crystal  case  method  remark  harmonic wavenumber [cm-1]
α-cristobalite SiO2(101) surface with 4.9 single silanol groups per nm²  band of the O-H stretch of OH bonded to Si (one mode per cell) at the reacting site before the step O-SiMe3* + SiH2Cl2 → O-SiH2Cl* + SiMe3Cl (earlier: SiMe3(NMe2) binds at O-H and loses NMe2 as HNMe2), A_cell = 1.6 nm²  rev-vdW-DF2  such values missed their lab check in r2SCAN+rVV10  3653